half-Heusler TiCoSb [F-43m], -3% biaxial strain in the (111) plane / HSE / calculated min. direct gap 2.523 eV